DFT results

Calculations on a C atom (bonded to 3 H and C; one of 2 alike) of intact adsorbed Ru(EtCp)2 on hydroxyl-covered monoclinic ZrO<sub>2</sub>(-111) with a bridging OH density of 4.5 × 10¹⁴ cm⁻² (coverage 0.75 per nm²) with PBEsol ΔSCF on r²SCAN+rVV10 geometries (remark: not checked against measurements) yield a core-level C 1s binding-energy shift (relative to C bonded to 3 H and C in gaseous Ru(EtCp)2) of -0.45 eV.

Calculations on a C atom (bonded to 3 H and N; one of 8 alike) of intact adsorbed Zr(NMe2)4 on NH<sub>2</sub>/H-terminated Si(100)-(2×1) (one of each per dimer, all NH<sub>2</sub> on the same side of the dimer row) (coverage 0.85 per nm²) with PBEsol ΔSCF on r²SCAN+rVV10 geometries (remark: not checked against measurements) yield a core-level C 1s binding-energy shift (relative to C bonded to 3 H and N in gaseous Zr(NMe2)4, a mean over 8 such atoms) of -1.18 eV.